First-principles data

Calculations on the (0001) surface of C40 NbSi2 in P6222 (4.4 Å film) with DFT-r2SCAN yield a density of electronic states g(E) within roughly 0.2 eV on either side of the Fermi level of 0.494 states/eV per atom.
With DFT-PBE, we obtain for the (001) VCr2Te4 surface in No. 12 (slab thickness = 18.4 Å) a density of electronic states g(E) within roughly 0.2 eV on either side of the Fermi level of 0.529 states/eV per atom, a spin polarization around the Fermi energy of 80.68 % and a max. atomic spin moment ms of 3.489 Bohr magnetons.